DFT results

compound & symmetry & case & experiment & method & remark & result \\
\hline
CaCeCoO4 & Aem2 & - & - & PBEsol & doubtful: it includes the strain energy of another functional's geometry & ΔE_f -2.49 eV atom⁻¹ \\
Hf3Zr2N5 & C2/m & - & - & PET-MAD-S 1.6 (machine-learned potential) & without LO-TO splitting & highest optical phonon frequency at Γ 507 cm^-1 \\
CdMg4S3Se2 & R3m & - & - & PBEsol & - & C13 38.32 GPa; C33 82.55 GPa; C44 14.64 GPa; Hill-averaged Poisson ratio 0.361; longitudinal sound velocity v_l (polycrystalline) 4.899 km/s; isotropic aggregate V_S 2.285 km/s \\
Ga3Y2Sb5 & Imm2 & - & - & PBEsol & - & ρ 5.607 g cm⁻³; mean nearest-neighbor separation 2.708 Å; unit-cell edge length a 4.496 Å; unit cell dimension b 20.26 Å; cell length c 6.475 Å; mean distance d_avg of the 4 nearest atoms from the Y site 3.067 Å \\
Ag2Cu3Cl4Br & R3m & - & - & PBEsol & - & ΔE_f -0.38 eV atom⁻¹ \\
Ru2IrNi2Al5 & P4mm & - & - & MACE-MPA-0 (machine-learned potential) & - & ΔE_f -0.74 eV atom⁻¹ \\
SnPbSTe & R3m & at 4.5 GPa & - & rev-vdW-DF2 & - & cell volume per atom 26.9 Å³/atom \\
Mg2Zn2Se3Te & Pm & - & - & PBEsol & - & ΔE_f -0.85 eV atom⁻¹ \\
TiSeTe & P-3m1 & - & TiSeTe (CdI2 type, P-3m1): density = 5.79 g/cm³ (X-ray diffraction) & PBE+D3(BJ) & - & ρ 5.958 g cm⁻³; mean nearest-neighbor separation 2.624 Å; unit-cell edge length a 3.567 Å; cell length c 12.87 Å; mean distance d_avg of the 6 nearest atoms from the Ti site 2.667 Å \\
tetragonal PtS & - & +0.5% biaxial strain parallel to (100) & - & PET-OMAD-S (machine-learned potential) & without LO-TO splitting & highest optical phonon frequency at Γ 456 cm^-1 \\
Hf2Zr3CN4 & R-3m & - & - & r²SCAN & - & unit-cell edge length a 3.241 Å; cell length c 39.68 Å; ρ 9.641 g cm⁻³; mean nearest-neighbor separation 2.285 Å; minimum first-shell distance around N 2.282 Å; longest N–neighbour distance in the first coordination sphere 2.306 Å \\
CaAl2HfO6 & P4/mmm & - & - & r²SCAN & - & orientationally averaged effective hole mass (harmonic average) 0.828 m₀ \\